DFT results

r2SCAN+rVV10 gives the reaction C8H10N* + H2O → PhNMe2 + OH* at a full inhibitor layer of N,N-dimethylaniline (bound by PhNMe2 → C8H10N* + ½ H2; 2.0 per nm²) on W(110) (clean surface) (A = 1.48 nm² per cell) a ΔZPE‡ relative to the separated reactants of 0.01 eV. r2SCAN+rVV10 predicts that H2 adsorbed on product state of O-H* + Ru(cymene)(chd) → O-Ru(cymene)(chd·H)* on amorphous HfO$_2$ with 6.7 OH per nm² (A = 1.19 nm² per cell) (remark: one patch of a glass that a learned potential made) has a shortest distance from the molecule's H to the surface's O of 2.44 angstrom and a sum of the Bader net atomic charges over the adsorbed molecule of -0.01 e. optB88-vdW//r2SCAN+rVV10 gives the reaction ZrCp(NMe2)3 → Zr(C5H5)(NMe2)2* + NMe2* (ZrCp(NMe2)3 = (cyclopentadienyl)tris(dimethylamido)zirconium) at a full inhibitor layer of butanethiol (bound by BuSH → C4H9S* + ½ H2; 5.6 per nm²), less one molecule per cell, on bare TiN(100) surface (A = 1.78 nm² per cell) (remark: not checked against measurements; from a constrained structure, not a true saddle; its electronic state is in doubt; the inhibitors move aside, over an unknown barrier; the reference layer relaxed to a lower form) a surface reaction barrier starting from the adsorbed state of 5.59 eV. r2SCAN+rVV10 predicts that the reaction O-[C5H10F3Si]* + Ru(EtCp)2 → O-Ru(EtCp)* + [C5H10F3Si]EtCp (Ru(EtCp)2 = bis(ethylcyclopentadienyl)ruthenium) at a full inhibitor layer of (dimethylamino)dimethyl(3,3,3-trifluoropropyl)silane (bound by SiMe2(C2H4CF3)(NMe2) + H* → SiC5H10F3* + C2H7N; 2.1 per nm²) on amorphous SiO$_2$ with 4.1 OH/nm² (A = 1.45 nm² per cell) (remark: one patch of a glass that a learned potential made; the slab has a lower form) has a length of the reacting Si–C bond in the transition-state structure of 2.05 angstrom, a length of the reacting Ru–O bond in the transition-state structure of 3.17 angstrom, a length of the reacting Si–O bond in the transition-state structure of 2.55 angstrom, a transition-state Ru···C separation, minimum of 5 reacting pairs of 2.16 angstrom and a largest of 5 reacting Ru–C interatomic distances at the saddle point of 2.30 angstrom.